Computed values

We ran PET-OMat-S (machine-learned potential) on Al$_{5}$N$_{3}$As$_{2}$ in I$\bar{4}$m2 and found that its lowest q = 0 optical phonon frequency ν$_{opt}$ (minus sign if imaginary) is 78.41 cm-1. When rutile SnO$_{2}$ (-1.5% isotropic strain within the (001) plane) is calculated with RPBE, the lowest q = 0 optical phonon frequency ν$_{opt}$ (minus sign if imaginary) is 103.0 cm-1. When SrZrO$_{2}$Br$_{2}$ in P4mm is calculated with PBE+D3(BJ), the lowest q = 0 optical phonon frequency ν$_{opt}$ (minus sign if imaginary) is -52.94 cm-1. When HfTiN$_{2}$ in P$\bar{3}$m1 is calculated with PET-OMat-S (machine-learned potential), the lowest q = 0 optical phonon frequency ν$_{opt}$ (minus sign if imaginary) is 140.6 cm-1.